DFT results

Compound & Case & Functional & Remark & C_Q (e²qQ/h) of ¹⁷O [MHz] \\
\hline
amorphous phase of InGaZnO$_{4}$ (3 K/ps quench) & O atom (bonded to 2 In and 1 Zn; 3.72 Å from the defect) at an O vacancy holding one H (charge +1; as H on metal; the missing O was bonded to 2 In and 1 Ga; nearest metals Ga at 1.9 Å, In at 2.0 Å, In at 2.4 Å, Ga at 3.3 Å and Zn at 3.4 Å) & LAK on r2SCAN geometries & such values missed their lab check; a learned potential made the glass & 4.30 \\